Simulation summary

With PBEsol, we obtain for ZrIrAs (P31m) an electronic DOS in a window of about ±0.4 eV centered on the Fermi energy of 0.605 states/eV per atom.

With BEEF-vdW, we obtain for the (10-10) surface plane of hexagonal Zr6GeSb2 (#189) (thickness t = 19.5 Å) an electronic DOS in a window of about ±0.2 eV centered on the Fermi energy of 0.701 states/eV per atom.

Calculations on a neutral Ga vacancy in MgPd4Zn2Ga (P4/mmm) (32-atom cell, from the pure elements) with r²SCAN+SOC yield a ΔEf of 1.47 eV.

With r²SCAN+D3(BJ)-ATM, we obtain for the (11-20) surface of SrOs2O6 (P-31m) (10.6 Å film) (remark: doubtful: the cells may differ in a second way, such as a distortion that only some of them made, so their differences needn't come from the stated change) an IP of 4.68 eV.

Calculations on BaAg2Bi2 (P4/nmm) with optB88-vdW yield an electronic DOS in a window of about ±0.2 eV centered on the Fermi energy of 0.341 states/eV per atom.

With SevenNet-l3i5+D3(BJ) (machine-learned potential), we obtain for orthorhombic ScInO2 (#46) a mean atomic volume of 16.9 Å³/atom.

With r2SCAN, we obtain for cadmium replacing lithium (site 1 of 2) in rhombohedral MnMgLi2F6 (#146) (sublattice concentration 1/8) (remark: doubtful) a substitution energy of 5.06 eV.

Calculations on trigonal Al3NbTi2 (#164) with r2SCAN yield an electronic DOS in a window of about ±0.4 eV centered on the Fermi energy of 0.635 states/eV per atom.